Computed values

Calculations on Ge2LiMnO6 in #15 with r2SCAN+U yield a heat of formation of -2.0 eV atom⁻¹.
Calculations on Ba3InRh in #12 with r2SCAN meta-GGA yield a small-sphere absorption in water over the 400–700 nm range of 21 μm²/μm³ and a small-sphere absorption in water over the 700–1350 nm range of 6.9 μm²/μm³.
With r2SCAN meta-GGA, we obtain for FePd5 in #65 an incompressibility of 185 GPa.
Calculations on Cr4F11O in #5 with r2SCAN+U yield a CBM effective mass of 27.00 m_e.
Calculations on Cs2SeTe2Tl2 in #12 with HSE06 hybrid DFT yield a calculated band-gap energy (incl. SOC) of 0.00 eV.
With r2SCAN meta-GGA, we obtain for Ca4NiCu3 in Pmm2 an incompressibility of 42 GPa.
Calculations on AlCsTe3Yb in #63 with r2SCAN+rVV10 yield a Bader volume averaged over Cs sites of 39.8 Å3, a Bader volume averaged over Yb sites of 17.5 Å3, a Bader volume averaged over Al sites of 9.0 Å3 and a Bader volume averaged over Te sites of 51.1 Å3.
Calculations on CCr2 in #164 with r2SCAN meta-GGA yield a small-sphere absorption in water over the 400–700 nm range of 11 μm²/μm³ and a small-sphere absorption in water over the 700–1350 nm range of 3.8 μm²/μm³.